With GGA-PBEsol, we obtain for a freestanding sheet of Hf3S6Se2Sn a work function of 6.18 eV.
With PBE+SOC, we obtain for a freestanding sheet of Hf3Se4Te4Ti (remark: doubtful) a work function of 4.82 eV.
Calculations on a freestanding sheet of HfNbTe4 with PBEsol+SOC yield a work function of 4.57 eV.
Calculations on a freestanding sheet of Mo3Se4Te4Ti with HSE06 hybrid DFT (remark: doubtful: this k-mesh is coarse for a metal) yield a work function of 5.57 eV.
With DFT-LDA, we obtain for a freestanding sheet of HfMoS4 (in the unit cell of MoReS4) a work function of 6.23 eV.
Calculations on a freestanding sheet of GeO2Ti2 (in the unit cell of V2GeO2) with GGA-PBEsol yield a work function of 5.49 eV.
With GGA-PBE, we obtain for a freestanding sheet of SSeTi (remark: doubtful) a work function of 5.39 eV.
Calculations on a freestanding sheet of CuO (+2.4% in-plane uniaxial strain perpendicular to the shortest lattice vector, other dimensions fixed) with GGA-PBEsol yield a work function of 5.19 eV.